Calculated properties

Within DFT-PBEsol, Ca4 Se1 Te3 (No. 221) is found to have an electron effective mass of 0.34 electron masses.
Within DFT-PBEsol, Li1 Mo1 Na1 O6 Zr1 (No. 146) is found to have an electron effective mass of 1.49 electron masses.
Within DFT-PBEsol, Li3Cu2Cl5 (C2/m) is found to have an electron effective mass of 0.52 electron masses.
In4 S1 Se2 Te1 (No. 8) was studied in PBE+D4 (remark: doubtful: the gap is so narrow that the bands may be inverted), where its electron effective mass equals 0.06 electron masses.
Within revTPSS, Mo1 Na2 O6 Zr1 (No. 146) (remark: doubtful) is found to have an electron effective mass of 0.98 electron masses.
Ga2 In4 Se5 Te1 (No. 8) was studied in r2SCAN+D3(BJ), where its electron effective mass equals 0.12 electron masses.
A sheet of Ga2 S1 Se1 (No. 8) (1 layer thick) was studied in PBE+D3(BJ), where its electron effective mass equals 0.23 electron masses.
Within PBE+D3, a sheet of C1 Ge2 O2 (No. 119) (1 layer thick) is found to have an electron effective mass of 0.32 electron masses.
InAlS3 (R3c) was studied in DFT-PBE, where its electron effective mass equals 0.13 electron masses.
Within r2SCAN+rVV10, a sheet of Mo2 S3 Se1 (No. 11) (2 ML) is found to have an electron effective mass of 0.55 electron masses.
Al1 As4 Ga4 Sb1 (No. 8) was studied in DFT-PBEsol, where its electron effective mass equals 0.04 electron masses.
Within DFT-PBE, Br3 Rb1 Zn1 (No. 194) is found to have an electron effective mass of 0.33 electron masses.
Mg5 S2 Se3 Te1 Zn1 (No. 6) was studied in DFT-r2SCAN, where its electron effective mass equals 0.23 electron masses.
Cd3 Mg3 S1 Se11 Zn6 (No. 157) was studied in DFT-PBE, where its electron effective mass equals 0.11 electron masses.
Within DFT-r2SCAN, Al4 As1 Sb3 (No. 215) is found to have an electron effective mass of 0.18 electron masses.
Within revPBE, Al2GaB3N3P3 (P31m) is found to have an electron effective mass of 0.28 electron masses.